Computed values

orthorhombic Ca5Si2Bi [Fmmm], neutral Ca interstitial, 32-atom supercell by DFT (LDA) (remark: doubtful: the average over energy may be far from the value at the Fermi level itself, and can even change the other way) => DOS within ~0.4 eV of EF 0.460 states/eV per atom
La3Ti4O12 [Amm2], neutral O vacancy (site 4 of 5), 38-atom cell by r2SCAN+D3(BJ) => DOS within ~0.4 eV of EF 0.316 states/eV per atom
TiNiSi4 [C2/m], neutral Ni-on-Si antisite (next to 1 Ni, 3 Si and 3 Ti), 36-atom cell by DFT-r2SCAN => DOS within ~0.4 eV of EF 0.350 states/eV per atom
tetragonal YPt2Zn [P4/mmm], neutral Zn on the Y site, 32-atom supercell by OFR2 => DOS within ~0.4 eV of EF 0.273 states/eV per atom
Pt2Sn3 [P63/mmc], Ge substituting for Pt, 6.25% Ge by HSE12s => DOS within ~0.4 eV of EF 0.264 states/eV per atom
orthorhombic Fe2Ni3Al3 [Amm2] by DFT-PBEsol => DOS within ~0.4 eV of EF 0.699 states/eV per atom, spin polarization near the Fermi level -23.67 %, maximum local spin moment 2.457 μ_B, magnetocrystalline anisotropy K per atom (K > 0 for an easy axis) 0.042 meV atom⁻¹, Ku 0.590 MJ/m³, M_orb for the most magnetic atomic species 0.044 μ_B
tetragonal CrCuAl [P4/nmm], neutral Cu on the Al site, 24-atom supercell by DFT-r2SCAN (remark: doubtful: the cells may be in different spin or electronic states, so their differences needn't come from the stated change) => DOS within ~0.4 eV of EF 0.324 states/eV per atom, spin polarization near the Fermi level 14.71 %, cell spin magnetic moment 0.762 μ_B, maximum local spin moment 2.216 μ_B
PtCu3 [Pm-3m], Sn substituting for Pt, 1 in 8 by DFT-PBEsol => DOS within ~0.4 eV of EF 0.313 states/eV per atom
orthorhombic Sr2Ag4BiSb3 [C222], Si dopant on a Sb site (4-fold site), on 1 of 9 sublattice sites by DFT-r2SCAN => DOS within ~0.4 eV of EF 0.254 states/eV per atom
orthorhombic Sr2Pt5Ag5 [Pmmm], Li dopant on an Ag site (12-fold site), on 1 of 10 sublattice sites by DFT-PBEsol => DOS within ~0.4 eV of EF 0.379 states/eV per atom
tetragonal Fe4CoNi11 [P4/mmm] by optB88-vdW => DOS within ~0.4 eV of EF 0.893 states/eV per atom, spin polarization near the Fermi level -56.85 %, maximum local spin moment 2.799 μ_B
orthorhombic MgIr2Sn2 [Pmmn] by DFT-HSE06 => DOS within ~0.4 eV of EF 0.326 states/eV per atom
orthorhombic Ru7IrSi8 [Fmmm], neutral Ru-site vacancy (site 2 of 3), 32-atom supercell by HSEsol (remark: doubtful) => DOS within ~0.4 eV of EF 0.129 states/eV per atom
tetragonal LaCr2P2 [I4/mmm] by DFT-PBEsol => DOS within ~0.4 eV of EF 0.947 states/eV per atom, spin polarization near the Fermi level 22.99 %, maximum local spin moment 0.709 μ_B
tetragonal Pd5SnGe [P4/mmm], Cd dopant on a Sn site, on 1 of 4 sublattice sites by r2SCAN+SOC => DOS within ~0.4 eV of EF 0.240 states/eV per atom
hexagonal MgAg6Bi [P-6m2], neutral Ag-site vacancy (site 2 of 2), 24-atom supercell by DFT-HSE06 => DOS within ~0.4 eV of EF 0.292 states/eV per atom